With r2SCAN+U, we obtain for LaCrO3 in Imma an electron mass (along b) of 0.64 m_e, an electron mass (along c) of 1.5 m_e and an electron mass (along a) of 1.5 m_e. Calculations on C4H8Cd3N6O10S2 in P21/c with HSE06 yield a computed least direct gap of 6.06 eV and a computed band gap with spin-orbit coupling of 5.97 eV. Calculations on Ba2SrPt4Sn3 in P-4m2 with r2SCAN yield a nearest neighbours (Pt–Sn) of 2.67 Å, a nearest neighbours (Sr–Pt) of 2.91 Å and a nearest neighbours (Ba–Pt) of 3.53 Å. With r2SCAN, we obtain for Fe4Pt5Au in P4/mmm a states at Fermi level with spin-orbit coupling of 0.63 per eV per atom. With r2SCAN, we obtain for antiperovskite Ce3AlN in Pm-3m a formation energy of -0.9 eV/atom. Calculations on MgZn4Ga4 in I4/mmm with r2SCAN yield a computed band gap of 0.0 eV. Calculations on YCuGa in P63/mmc with r2SCAN yield a unscreened plasma energy of free electrons of 5.06 eV, a least unscreened plasma energy over polarisations of 4.21 eV, a lowest plasmon of 13.55 eV, a plasmonic quality −ε1/ε2 at 633 nm of 0.74, a sunlight absorbed by an opaque piece of 40 % and a daylight through a 10 nm film of 48 %. Calculations on RbCu2RhCl8 in P-3 with r2SCAN+rVV10 yield a site moments (Cu) of 0.52 μB and a site moments (Rh) of 0.11 μB.